DFT (PBEsol) gives the Σ19 (116)[1-10] symmetric tilt grain boundary in rock-salt TiN (remark: not checked against measurements) a work of separation of the interface of 1.78 J m-2.